DFT results

We ran r2SCAN with HSE06 band edges on Cl_O in Sr2Bi2O5 [P21/m] (Wyckoff 4f, x = 0.19, y = 0.51, z = 0.93) and found that its ZPL position for hole capture by a center of charge 0 is 2.62 eV, its Franck–Condon relaxation energy on hole trapping by the 0 charge state is 0.91 eV, its mean phonon energy Eph for capture of a hole by the 0 charge state is 40 meV, its classical NMP hole-capture barrier (initial charge state 0) is 0.80 eV, its peak photon energy emitted if hole capture by the 0 charge state is radiative is 1.71 eV and its FWHM at 300 K of the luminescence from hole capture by a centre of charge 0 is 0.56 eV.